Simulation summary

crystal & space group & case & theory & result \\
\hline
GeSi$_2$ & P$\bar{3}$m1, No. 164 & -2% biaxial strain in the (0001) plane & SevenNet-0 (machine-learned potential) & lowest zone-center optical phonon frequency (negative if imaginary) 86.57 cm-1 \\
TaZrSi$_2$ & R$\bar{3}$m, No. 166 & +1% biaxial strain in the (0001) plane & PBEsol & lowest zone-center optical phonon frequency (negative if imaginary) 146.9 cm-1 \\
LiZnN & F-43m & +1.6% biaxial strain in the (110) plane & PBE+D3 & lowest zone-center optical phonon frequency (negative if imaginary) 299.8 cm-1 \\
NbP & I4$_1$md, No. 109 & - & PBEsol & lowest zone-center optical phonon frequency (negative if imaginary) 185.4 cm-1 \\
Ge$_3$Si$_5$ & Pmm2, No. 25 & +2% biaxial strain in the (001) plane & PET-OMat-S (machine-learned potential) & lowest zone-center optical phonon frequency (negative if imaginary) 86.21 cm-1 \\
SrHfS3 & Pm-3m & - & LAK & lowest zone-center optical phonon frequency (negative if imaginary) -71.29 cm-1 \\
Pb$_2$SeTe & P4/mmm, No. 123 & - & PET-OMAD-S (machine-learned potential) & lowest zone-center optical phonon frequency (negative if imaginary) -34.92 cm-1 \\
Y$_2$InN$_3$ & P$\bar{3}$m1, No. 164 & on the lattice of Sc2InN3 & PBE & lowest zone-center optical phonon frequency (negative if imaginary) 133.2 cm-1; mean electronic dielectric constant ε$_∞$ 8.935; long-wavelength index of refraction (isotropic average) 2.989 \\
Li$_2$SnPbI$_6$ & P4/mmm, No. 123 & - & PET-MAD-S 1.6 (machine-learned potential) & lowest zone-center optical phonon frequency (negative if imaginary) -163.5 cm-1 \\
SiC & P63/mmc & at 8 GPa & vdW-DF2 & lowest zone-center optical phonon frequency (negative if imaginary) 40.32 cm-1 \\
CdHgTe$_2$ & P$\bar{4}$m2, No. 115 & - & RPBE & lowest zone-center optical phonon frequency (negative if imaginary) 25.69 cm-1 \\
GaTaC$_2$ & R3m, No. 160 & on the lattice of GaVC2 & MACE-MPA-0 (machine-learned potential) & lowest zone-center optical phonon frequency (negative if imaginary) 47.83 cm-1 \\